## hexagonal Mn3Ge, Mg_{Ge}, substituted fraction x = 1/6
HSE06 results
density of states within about 0.4 eV of the Fermi level: 0.508 states/eV per atom
spin polarisation near the Fermi level: -53.22 %
net spin moment of the cell: 69.32 μB
largest spin moment on one atom: 3.943 μB

## tetragonal In5Ti2 (P4/mbm)
AM05 results
density of states within about 0.4 eV of the Fermi level: 0.691 states/eV per atom

## tetragonal Al2CuNb (P4/mmm), neutral N_{i}, calculated in a cell of 32 atoms
HSE06 results
density of states within about 0.4 eV of the Fermi level: 0.223 states/eV per atom

## orthorhombic Pd3Y4Ge (Pmm2)
MVS results
density of states within about 0.4 eV of the Fermi level: 0.645 states/eV per atom